Calculated properties

| Crystal | Space group | System | Method | Result |
|---|---|---|---|---|
| AlN | F-43m | Fe on Al's site at the intrinsic stacking fault on (111), charge 0 | r²SCAN | local magnetic moment on Fe in the site adjacent to the fault plane 3.88 μB; magnetic moment of Fe far from the fault 3.85 μB |
| Zr (zirconium) | P6₃/mmc | Fe_Zr at the (0001) I2 stacking fault | r²SCAN | local magnetic moment on Fe in the site adjacent to the fault plane 3.14 μB; magnetic moment of Fe far from the fault 3.18 μB |
| NiAl (nickel monoaluminide) | Pm3̄m | vacancy-mediated migration of iron, substitutional on the Ni site, paired with V_Ni | r²SCAN | μ(Fe) at the transition state 1.44 μB; V_rel (saddle point) 4.0 Å³; nearest iron-aluminum distance at the transition state 2.41 Å; nearest iron-nickel distance at the transition state 2.85 Å |
| ZnSe (zinc(II) selenide) | F4̄3m | Fe_Zn at the (111) intrinsic stacking fault, defect charge of +1 | r²SCAN | local magnetic moment on Fe in the site adjacent to the fault plane 3.78 μB; magnetic moment of Fe far from the fault 3.77 μB |